DFT results

* PbZn5S6 (P3m1): revPBE electron effective mass m* 1.00 mₑ